According to LDA, CsKAgInCl₆ in F4̄3m (remark: doubtful: the cell and its end members may not have kept one structure) has a formation energy referenced to the Fm3̄m phases of Cs₂AgInCl₆ and K₂AgInCl₆ of 0.842 meV/atom.